First-principles data

LaCu3Mn4O12 in Im-3 by r2SCAN+U → plasma energy 2.03 eV, rms electron group velocity at EF 3.38 ×10⁵ m/s, resistivity–mean free path product (ρλ) 42.8 ×10⁻¹⁶ Ω m², transport spin polarisation 100 %
hafnium in Fmm2, #42 by DFT (r2SCAN) → plasma energy 4.03 eV, rms electron group velocity at EF 3.37 ×10⁵ m/s, resistivity–mean free path product (ρλ) 11.2 ×10⁻¹⁶ Ω m², lowest free-carrier plasma energy 3.51 eV, largest intraband plasma frequency 4.69 eV, resistivity–mean free path product along the best axis 8.59 ×10⁻¹⁶ Ω m²
Mg2FeGa3 in Cmcm, #63 by DFT (r2SCAN) → plasma energy 4.65 eV, rms electron group velocity at EF 7.07 ×10⁵ m/s, resistivity–mean free path product (ρλ) 17.3 ×10⁻¹⁶ Ω m², lowest free-carrier plasma energy 4.15 eV, largest intraband plasma frequency 5.17 eV, resistivity–mean free path product along the best axis 15.2 ×10⁻¹⁶ Ω m²
Y4MgIn2 in R-3m by DFT (r2SCAN) → plasma energy 1.21 eV, rms electron group velocity at EF 1.86 ×10⁵ m/s, resistivity–mean free path product (ρλ) 71.7 ×10⁻¹⁶ Ω m², lowest free-carrier plasma energy 1.08 eV, largest intraband plasma frequency 1.27 eV, resistivity–mean free path product along the best axis 67.8 ×10⁻¹⁶ Ω m²
V2Mo5 in C2/m, #12 by DFT (r2SCAN) → plasma energy 6.95 eV, rms electron group velocity at EF 7.29 ×10⁵ m/s, resistivity–mean free path product (ρλ) 7.88 ×10⁻¹⁶ Ω m², lowest free-carrier plasma energy 6.66 eV, largest intraband plasma frequency 7.25 eV, resistivity–mean free path product along the best axis 7.45 ×10⁻¹⁶ Ω m²
Y2GaTe in Cmcm, #63 by r2SCAN+rVV10 → plasma energy 2.70 eV, rms electron group velocity at EF 3.51 ×10⁵ m/s, resistivity–mean free path product (ρλ) 25.8 ×10⁻¹⁶ Ω m², lowest free-carrier plasma energy 2.28 eV, largest intraband plasma frequency 3.37 eV, resistivity–mean free path product along the best axis 17.3 ×10⁻¹⁶ Ω m²
Mn6Ni16Si7 in Fm-3m by DFT (r2SCAN) → plasma energy 1.87 eV, rms electron group velocity at EF 1.66 ×10⁵ m/s, resistivity–mean free path product (ρλ) 25.8 ×10⁻¹⁶ Ω m²
Ca5LaGa6 in Cmmm, #65 by DFT (r2SCAN) → plasma energy 4.65 eV, rms electron group velocity at EF 6.68 ×10⁵ m/s, resistivity–mean free path product (ρλ) 15.9 ×10⁻¹⁶ Ω m², lowest free-carrier plasma energy 4.09 eV, largest intraband plasma frequency 5.03 eV, resistivity–mean free path product along the best axis 14.0 ×10⁻¹⁶ Ω m²
SrCu2BS4 in I-42m, #121 by DFT (r2SCAN) → plasma energy 2.17 eV, rms electron group velocity at EF 2.67 ×10⁵ m/s, resistivity–mean free path product (ρλ) 30.0 ×10⁻¹⁶ Ω m², lowest free-carrier plasma energy 2.09 eV, largest intraband plasma frequency 2.20 eV, resistivity–mean free path product along the best axis 29.1 ×10⁻¹⁶ Ω m²
Y3Rh3Zn in Cmcm, #63 by DFT (r2SCAN) → plasma energy 3.06 eV, rms electron group velocity at EF 3.46 ×10⁵ m/s, resistivity–mean free path product (ρλ) 19.6 ×10⁻¹⁶ Ω m², lowest free-carrier plasma energy 2.76 eV, largest intraband plasma frequency 3.55 eV, resistivity–mean free path product along the best axis 14.8 ×10⁻¹⁶ Ω m²
SrPdCuSb2 in I-4m2, #119 by DFT (r2SCAN) → plasma energy 4.24 eV, rms electron group velocity at EF 7.96 ×10⁵ m/s, resistivity–mean free path product (ρλ) 22.2 ×10⁻¹⁶ Ω m², lowest free-carrier plasma energy 4.07 eV, largest intraband plasma frequency 4.32 eV, resistivity–mean free path product along the best axis 21.7 ×10⁻¹⁶ Ω m²
BaAu4Ga4 in P42/nmc, #137 by DFT (r2SCAN) → plasma energy 4.70 eV, rms electron group velocity at EF 6.70 ×10⁵ m/s, resistivity–mean free path product (ρλ) 16.3 ×10⁻¹⁶ Ω m², lowest free-carrier plasma energy 4.00 eV, largest intraband plasma frequency 5.02 eV, resistivity–mean free path product along the best axis 14.3 ×10⁻¹⁶ Ω m²